First-principles data

AK13 predicts that BaAl2O4 [P6322] (+1.2% uniaxial strain along [0001]) (remark: doubtful) has a hole mass (harmonic mean over directions) of 2.581 m_e.